Zn3CTe (Pmmm)
functional: LDA
electronic DOS in a window of about ±0.2 eV centered on the Fermi energy: 0.208 states/eV per atom

trigonal ordered Ga0.75Al0.25N (P3m1, No. 156), biaxial ε_∥ = +0.5%, (0001) plane
functional: PET-OMat-S (machine-learned potential)
mean atomic volume: 11.6 A^3/atom

SnGeO2, sheet
functional: PBE
cell length a: 5.056 Å
lattice constant b: 5.481 Å
average nearest-neighbor distance ⟨d_NN⟩: 1.993 Å
thickness between the outermost atoms: 2.579 Å
distance from germanium to the furthest atom in its first coordination sphere: 1.984 Å

cubic perovskite CsMgF3
functional: HSE06
computed E_g^dir: 9.000 eV

monoclinic ZrTi3Mo4Si8 (C2, No. 5), [100] axis strained uniaxially by -0.75%
functional: MACE-MPA-0 (machine-learned potential)
remark: doubtful: it relaxed to a cell whose proportions differ from the given one's by over 8%
strain energy per atom: 0.195 meV/atom
applied uniaxial stress (σ > 0 for tension): -0.507 GPa

monoclinic LiPSe2 (Cc, No. 9)
functional: r²SCAN+D3(BJ)
Debye temperature (elastic): 255.9 K

TlSe-type In0.5Ga0.5Se
functional: WC
enthalpy of formation: -0.47 eV/atom

As2Se3, 2D slab, uniaxial ε = -0.8% along the shortest lattice translation
functional: PBEsol
in-plane transverse strain: 0.197 %

CuAu-ordered Ga2AsSb (P-4m2)
functional: PBEsol
cell length a: 4.178 Å
unit-cell edge length c: 5.901 Å
theoretical density: 5.420 g/cm3
average nearest-neighbor distance ⟨d_NN⟩: 2.531 Å
shortest Sb–X distance (X in the first shell): 2.614 Å
distance from antimony to the furthest atom in its first coordination sphere: 2.614 Å

trigonal PbCd5Se6 (P3m1, No. 156), biaxial ε_∥ = +1.2%, (0001) plane
functional: HSE06@PBE
computed E_g^dir: 1.558 eV

tetragonal Sr2TiSnO6 (P4/mmm, No. 123)
functional: PBE
remark: doubtful: it includes the strain energy of another functional's geometry
enthalpy of formation: -2.63 eV/atom

trigonal VZr2Se6 (P-3m1, No. 164)
functional: rev-vdW-DF2
total magnetic moment per atom: 0.12 Bohr magnetons per atom

NaVO2 (R-3m), +3% biaxial strain in the (001) plane
functional: PBEsol
remark: not the ground state
total magnetic moment per atom: 0.50 Bohr magnetons per atom

HfSSe (P3m1), -1% biaxial strain in the (0001) plane
functional: PET-OMAD-S+D3(BJ) (machine-learned potential)
remark: without LO-TO splitting
ω_max(Γ): 314 cm-1

orthorhombic CoNi2Si6 (Immm, No. 71), biaxial ε_∥ = -1%, (001) plane
functional: LDA
distance from cobalt to the furthest atom in its first coordination sphere: 2.281 Å
out-of-plane strain ε_⊥ for the (001) orientation: 0.768 %

hexagonal LiIn7 (P-6m2, No. 187)
functional: r2SCAN
electronic DOS in a window of about ±0.2 eV centered on the Fermi energy: 0.397 states/eV per atom